Calculated properties

* Co4MoSc3 (space group P4/mmm): PBEsol magnetic moment 0.36 μB per atom